Task: estimate the B2GP-PLYP-D3(BJ)//ωB97X-D3(BJ) result for dissociative electron attachment to gas-phase V(O)H2 yielding H⁻ and V(O)H (remark: not checked against measurements).
Answer: thermochemical threshold at 0 K 2.00 eV

Task: estimate the ωB97M-V//ωB97X-D3(BJ) result for dissociative electron attachment to gas-phase AsOI2 yielding O⁻ and AsI2 (remark: not checked against measurements).
Answer: thermochemical threshold at 0 K 1.88 eV

Task: estimate the PBE0-D3(BJ)//ωB97X-D3(BJ) result for dissociative electron attachment to gas-phase MoO(OH) yielding Mo(OH)⁻ + O (remark: not checked against measurements).
Answer: thermochemical threshold at 0 K 5.89 eV

Q: What does PBE0-D3(BJ)//ωB97X-D3(BJ) give for dissociative electron attachment to gas-phase GaCl2(NH2) producing GaCl2⁻ and NH2 (remark: not checked against measurements)?
A: The thermochemical threshold at 0 K is 0.57 eV.

Q: What does ωB97M-V//ωB97X-D3(BJ) give for the gas-phase ion-pair formation e⁻ + Te(NMe2)(OH) → Te(NMe2)⁺ + OH⁻ + e⁻ (remark: not checked against measurements; spin-contaminated)?
A: The thermochemical threshold at 0 K is 8.52 eV.

Task: estimate the PBE0-D3(BJ)//ωB97X-D3(BJ) result for the gas-phase dissociative electron attachment e⁻ + Hnacnac → CH3NHC(CH2)CHC(CH3)NCH3⁻ + H (parent molecule: N,N'-dimethyl-2,4-pentanediimine (enamine)) (remark: not checked against measurements).
Answer: thermochemical threshold at 0 K 2.39 eV

Q: What does B2GP-PLYP-D3(BJ)//ωB97X-D3(BJ) give for the gas-phase dissociative electron attachment e⁻ + Hf(SiMe3)Cl3 → HfCl3⁻ + SiMe3 (remark: not checked against measurements)?
A: The thermochemical threshold at 0 K is 1.47 eV.

Q: What does ωB97M-V//ωB97X-D3(BJ) give for dissociative electron attachment to gas-phase FeBr2(CO)4 yielding FeBr(CO)4⁻ + Br (remark: not checked against measurements; far from the other functionals; the double hybrid and the other functionals disagree)?
A: The thermochemical threshold at 0 K is -0.11 eV.

Q: What does ωB97M-V//ωB97X-D3(BJ) give for the gas-phase dissociative electron attachment e⁻ + Ta(O)Me3 → Ta(O)Me2 + CH3⁻ (remark: not checked against measurements)?
A: The thermochemical threshold at 0 K is 3.47 eV.

Q: What does ωB97M-V//ωB97X-D3(BJ) give for the gas-phase dissociative electron attachment e⁻ + Al(nBu)Cl2 → AlCl2 + nBu⁻ (remark: not checked against measurements)?
A: The thermochemical threshold at 0 K is 3.56 eV.

Q: What does B2GP-PLYP-D3(BJ)//ωB97X-D3(BJ) give for the gas-phase dissociative electron attachment e⁻ + AlMe2(OH) → AlMe(OH)⁻ + CH3 (remark: not checked against measurements)?
A: The thermochemical threshold at 0 K is 2.48 eV.

Q: What does PBE0-D3(BJ)//ωB97X-D3(BJ) give for the gas-phase dissociative electron attachment e⁻ + GaF3(OMe2) → GaF2(OMe2)⁻ (as loosely held pieces) + F (remark: not checked against measurements)?
A: The thermochemical threshold at 0 K is 3.06 eV.

Q: What does PBE0-D3(BJ)//ωB97X-D3(BJ) give for the gas-phase dissociative ionization e⁻ + GaMe2(Me-amd) → GaMe(Me-amd) + CH3⁺ + 2 e⁻ (Me-amd: N,N'-dimethylacetamidinato) (remark: not checked against measurements)?
A: The thermochemical threshold at 0 K is 13.20 eV.

Task: estimate the r2SCAN-D4//ωB97X-D3(BJ) result for the dissociative ionization channel e⁻ + [CuH]2(g) → CuH⁺(g) + CuH(g) + 2 e⁻ (remark: not checked against measurements).
Answer: thermochemical threshold at 0 K 10.91 eV

Q: What does PBE0-D3(BJ)//ωB97X-D3(BJ) give for the gas-phase dissociative ionization e⁻ + Sn(OH)(dmap) → Sn(OH) + dmap⁺ (rearranged) + 2 e⁻ (dmap: 1-dimethylamino-2-propoxo) (remark: not checked against measurements)?
A: The thermochemical threshold at 0 K is 8.91 eV.

Q: What does ωB97M-V//ωB97X-D3(BJ) give for the gas-phase dissociative ionization e⁻ + IrCl(PF3)2 → IrCl(PF3)⁺ + PF3 + 2 e⁻ (remark: not checked against measurements)?
A: The thermochemical threshold at 0 K is 11.17 eV.

Q: What does PBE0-D3(BJ)//ωB97X-D3(BJ) give for the gas-phase ion-pair formation e⁻ + SbEt → Sb⁻ + C2H5⁺ + e⁻ (remark: not checked against measurements)?
A: The thermochemical threshold at 0 K is 9.04 eV.

Task: estimate the ωB97M-V//ωB97X-D3(BJ) result for neutral loss of CO on electron ionization of gaseous W(CO)2(NO) (products: W(CO)(NO)⁺ + CO + 2 e⁻) (remark: not checked against measurements; a ground state's spin is unsure; spin-contaminated).
Answer: thermochemical threshold at 0 K 9.03 eV

Task: estimate the CCSD(T)//ωB97X-D3(BJ) result for the gas-phase dissociative electron attachment e⁻ + EtCOMe → CH3CH2C(O)CH2 + H⁻ (parent molecule: 2-butanone) (remark: not checked against measurements).
Answer: thermochemical threshold at 0 K 3.38 eV

Task: estimate the r2SCAN-D4//ωB97X-D3(BJ) result for the ionizing electron–SeH(NCO) collision producing SeH + NCO⁺ + 2e in the gas phase (remark: not checked against measurements).
Answer: thermochemical threshold at 0 K 14.14 eV

Task: estimate the CCSD(T)//ωB97X-D3(BJ) result for the gas-phase ion-pair formation e⁻ + GaH2(OtBu) → GaH(OtBu)⁺ + H⁻ + e⁻ (remark: not checked against measurements).
Answer: thermochemical threshold at 0 K 9.37 eV

Q: What does ωB97M-V//ωB97X-D3(BJ) give for dissociative electron attachment to gas-phase C5F10O producing CF3CFC(O)CF3⁻ and CF3 (parent molecule: perfluoro(3-methyl-2-butanone)) (remark: not checked against measurements)?
A: The thermochemical threshold at 0 K is 0.20 eV.

Q: What does r2SCAN-D4//ωB97X-D3(BJ) give for the gas-phase DEA channel SnH2(py) + e⁻ → SnH2⁻ + py (py: pyridine) (remark: not checked against measurements)?
A: The thermochemical threshold at 0 K is -0.34 eV.

Task: estimate the B2GP-PLYP-D3(BJ)//ωB97X-D3(BJ) result for dissociative electron attachment to gas-phase SbO2F yielding O⁻ and SbOF (remark: not checked against measurements).
Answer: thermochemical threshold at 0 K 0.65 eV